| Compound | Symmetry | Case | Theory | Remark | Result |
|---|---|---|---|---|---|
| ThAu2In | - | (110) surface slab, ca. 12 Å thick | HSEsol | - | density of states within about 0.2 eV of the Fermi level 0.434 states/eV per atom |
| LaRhAsF | P4/nmm, tetragonal | - | MS-B86bl | doubtful: the average over energy may be far from the value at the Fermi level itself, and can even change the other way | density of states within about 0.2 eV of the Fermi level 0.358 states/eV per atom |
| LaY2Sc2 | - | (101) surface slab, slab thickness of about 12 Å, surface indexed in the ordered cell | BEEF-vdW | - | density of states within about 0.2 eV of the Fermi level 1.636 states/eV per atom |
| Zr6Ru5Pd | Immm, orthorhombic | (001) face, thickness t = 13.8 Å | DFT-HSE06 | - | density of states within about 0.2 eV of the Fermi level 0.502 states/eV per atom |
| Sc3Ru2IrAl3 | P-62m, hexagonal | (10-10) face, thickness t = 5.9 Å | N12 | - | density of states within about 0.2 eV of the Fermi level 0.599 states/eV per atom |
| TiCuAl | P-6m2 | (11-20) surface, 8.4 Å film | r2SCAN+rVV10 | - | density of states within about 0.2 eV of the Fermi level 0.921 states/eV per atom |
| MgYRh | P-62m | - | TASK | - | density of states within about 0.2 eV of the Fermi level 0.475 states/eV per atom |
| RuCoCu | P-3m1, trigonal | (10-10) face, thickness t = 8.9 Å | DFT-HSE06 | - | density of states within about 0.2 eV of the Fermi level 0.362 states/eV per atom; spin polarisation near the Fermi level -22.89 %; largest spin moment on one atom 2.302 μB |